Computed values

scalar-relativistic MP2 predicts that an isolated system of two neutral scandium atoms (zero of energy at infinitely separated atoms, lowest electronic state obtained) (remark: not checked against measurements) has a V(r = 0.25 Å) of 5383.6 eV, a V(r = 0.3 Å) of 3536.3 eV, a V(r = 0.35 Å) of 2410.8 eV, a V(r = 0.4 Å) of 1689.3 eV, a V(r = 0.45 Å) of 1219.0 eV and a V(r = 0.5 Å) of 907.1 eV. scalar-relativistic Hartree-Fock predicts that a neutral Si atom interacting with a neutral K atom in vacuum (zero of energy at infinitely separated atoms, lowest electronic state obtained) (remark: not checked against measurements) has a V(r = 0.15 Å) of 9552.1 eV, a V(r = 0.2 Å) of 5496.0 eV, a V(r = 0.25 Å) of 3463.5 eV, a V(r = 0.3 Å) of 2364.6 eV, a V(r = 0.35 Å) of 1717.2 eV and a V(r = 0.4 Å) of 1228.0 eV. scalar-relativistic r²SCAN predicts that a neutral F atom interacting with a neutral Au atom in vacuum (zero of energy at infinitely separated atoms, lowest electronic state obtained) (remark: not checked against measurements) has a V(r = 1.2 Å) of 23.46 eV, a V(r = 1.3 Å) of 12.00 eV, a V(r = 1.4 Å) of 5.091 eV, a V(r = 1.5 Å) of 1.039 eV, a V(r = 1.6 Å) of -1.244 eV and a V(r = 1.8 Å) of -2.995 eV. scalar-relativistic ωB97M-V predicts that a neutral Ne atom interacting with a neutral Xe atom in vacuum (zero of energy at infinitely separated atoms, lowest electronic state obtained) (remark: the same calculation in r2SCAN missed its lab check on noble gases' repulsion below 80 eV) has a V(r = 0.5 Å) of 1051.2 eV, a V(r = 0.6 Å) of 613.6 eV, a V(r = 0.7 Å) of 383.9 eV, a V(r = 0.8 Å) of 241.9 eV, a V(r = 0.9 Å) of 151.3 eV and a V(r = 1 Å) of 95.92 eV. scalar-relativistic ωB97M-V predicts that a neutral Rh atom interacting with a neutral Cd atom in vacuum (zero of energy at infinitely separated atoms, lowest electronic state obtained) (remark: not checked against measurements) has a V(r = 2.4 Å) of -0.871 eV. scalar-relativistic ωB97M-V predicts that a neutral Ru atom interacting with a neutral W atom in vacuum (zero of energy at infinitely separated atoms, lowest electronic state obtained) (remark: not checked against measurements; lacks spin-orbit coupling, which matters here) has a V(r = 1.8 Å) of -2.044 eV and a V(r = 2 Å) of -3.353 eV. scalar-relativistic MP2 gives an isolated pair of neutral Li and Ar atoms (lowest electronic state found, relative to the separate atoms) (remark: not checked against measurements) a V(r = 1.2 Å) of 12.03 eV, a V(r = 1.3 Å) of 8.050 eV, a V(r = 1.4 Å) of 5.363 eV, a V(r = 1.5 Å) of 3.569 eV, a V(r = 1.6 Å) of 2.381 eV and a V(r = 1.8 Å) of 1.091 eV. scalar-relativistic ωB97M-V predicts that a neutral P atom interacting with a neutral W atom in vacuum (zero of energy at infinitely separated atoms, lowest electronic state obtained) (remark: not checked against measurements) has a V(r = 0.6 Å) of 848.4 eV, a V(r = 0.7 Å) of 500.1 eV and a V(r = 0.8 Å) of 308.9 eV. scalar-relativistic PBE0 gives a neutral B atom interacting with a neutral I atom in vacuum (zero of energy at infinitely separated atoms, lowest electronic state obtained) (remark: not checked against measurements) a V(r = 1.1 Å) of 38.86 eV, a V(r = 1.2 Å) of 24.42 eV, a V(r = 1.3 Å) of 14.49 eV, a V(r = 1.4 Å) of 7.770 eV, a V(r = 1.5 Å) of 3.306 eV and a V(r = 1.6 Å) of 0.393 eV. scalar-relativistic Hartree-Fock gives a neutral Co atom interacting with a neutral In atom in vacuum (zero of energy at infinitely separated atoms, lowest electronic state obtained) (remark: not checked against measurements) a V(r = 1.3 Å) of 45.97 eV, a V(r = 1.4 Å) of 30.79 eV, a V(r = 1.5 Å) of 20.83 eV, a V(r = 1.6 Å) of 14.37 eV, a V(r = 1.8 Å) of 7.215 eV and a V(r = 2 Å) of 3.585 eV. scalar-relativistic Hartree-Fock gives an isolated pair of neutral Se and Pd atoms (lowest electronic state found, relative to the separate atoms) (remark: not checked against measurements) a V(r = 0.3 Å) of 9614.0 eV, a V(r = 0.4 Å) of 4536.1 eV, a V(r = 0.45 Å) of 3244.6 eV, a V(r = 0.5 Å) of 2304.7 eV, a V(r = 0.6 Å) of 1250.5 eV and a V(r = 0.7 Å) of 739.2 eV. scalar-relativistic ωB97M-V gives a neutral Ba atom interacting with a neutral Tl atom in vacuum (zero of energy at infinitely separated atoms, lowest electronic state obtained) (remark: not checked against measurements; lacks spin-orbit coupling, which matters here) a V(r = 2 Å) of 9.446 eV, a V(r = 2.2 Å) of 4.733 eV, a V(r = 2.4 Å) of 2.231 eV, a V(r = 2.6 Å) of 0.830 eV and a V(r = 2.8 Å) of 0.148 eV.